Y6ScGaN8 in C2/m, +0.5% uniaxial strain along [001]
functional: DFT (PBE)
hole mass (harmonic mean over directions): 0.416 m_e
energy relative to the unstrained cell: 0.227 meV/atom
uniaxial stress, positive in tension: 1.149 GPa

BeHfP2 in R3m, #160, pressure: 1 GPa
functional: DFT (PBE)
hole mass (harmonic mean over directions): 0.609 m_e

WSSe, 2D sheet
functional: RPBE
hole mass (harmonic mean over directions): 0.429 m_e

Rb2KNbO8 in I-42m
functional: DFT (PBEsol)
remark: doubtful
hole mass (harmonic mean over directions): 3.841 m_e

ordered Hf0.25Ti0.75O2 in C222, #21, pressure: 8 GPa
functional: GFN1-xTB (tight binding)
remark: doubtful
hole mass (harmonic mean over directions): 2.818 m_e

ordered Zr0.5Ti0.5O2 in C2/m, #12, uniaxial ε_[010] = +2.4%, ε_⊥ = 0
functional: DFT (PBE)
hole mass (harmonic mean over directions): 2.763 m_e

TlCdLaMoO6 in F-43m, #216
functional: DFT-LDA
hole mass (harmonic mean over directions): 1.216 m_e

Mg2In2O5 in C2/m, #12
functional: DFT (r2SCAN)
remark: doubtful
hole mass (harmonic mean over directions): 1.679 m_e

ordered Ge0.375Si0.625 in Cm, #8, uniaxially strained by +1% along [100]
functional: DFT-LDA
hole mass (harmonic mean over directions): 0.169 m_e
energy relative to the unstrained cell: 1.080 meV/atom
uniaxial stress, positive in tension: 1.671 GPa

ordered RbTa0.5Nb0.5O3 in Pmm2, #25
functional: DFT (PBE)
remark: doubtful
hole mass (harmonic mean over directions): 1.589 m_e

LN-type ZnSnO3
functional: TPSS
remark: doubtful
hole mass (harmonic mean over directions): 2.318 m_e

Rb2SnF6 in P-3m1, #164
functional: SCAN
remark: doubtful
hole mass (harmonic mean over directions): 7.931 m_e

MgCd2Se3 in P21, +0.5% uniaxial strain along [010]
functional: vdW-DF
hole mass (harmonic mean over directions): 0.376 m_e

ordered W0.5Mo0.5S1.5Se0.5 in Cm, #8
functional: PBE+D3(BJ)
hole mass (harmonic mean over directions): 0.745 m_e

PbSi5N8 in Pm, #6
functional: DFT-LDA
remark: doubtful
hole mass (harmonic mean over directions): 2.082 m_e

Sc2InN3 in P-3m1, -1% biaxial strain in the (10-10) plane
functional: DFT (PBEsol)
hole mass (harmonic mean over directions): 0.412 m_e
energy relative to the unstrained cell: 3.203 meV/atom
mean in-plane stress, positive in tension: -4.545 GPa